Simulation summary

The reaction O-H* + Ru(dmpd)2 → O-Ru(dmpd)* + Hdmpd (Ru(dmpd)2 = bis(2,4-dimethylpentadienyl)ruthenium) at a full inhibitor layer of bis(dimethylamino)dimethylsilane (bound by SiMe2(NMe2)2 + H* → SiC4H12N* + C2H7N; 0.7 per nm²) on SiOCH model surface of methylated a-SiO2 (2.8 Si-CH3/nm², 1.4 OH/nm²) (10 Pa gas pressure, 1.45 nm² cell) was studied in transition-state theory on ωB97M-V//r²SCAN+rVV10 (remark: not checked against measurements; a higher saddle may lie on the way; from a constrained structure, not a true saddle; one patch of a glass that a learned potential made; the slab may have a lower form; the true top may be higher; with estimated vibrations), where its log10 of the net rate per site in s⁻¹ at 150 °C, ignoring competing reactions equals -25.7, its log10 of the net rate per site in s⁻¹ at 250 °C, ignoring competing reactions equals -20.9 and its log10 of the net rate per site in s⁻¹ at 350 °C, ignoring competing reactions equals -17.7. Tin at the carbon position in 4H-SiC (substitutional site 2b, coordination number 4 with Si ligands, mean bond length at the site 1.88 Å) was studied in DD-RSH-CAM, where its nearest-neighbour Sn–Si distance, charge state 0 equals 2.28 Å and its Sn displacement from the ideal lattice site, charge state 0 equals 0.01 Å.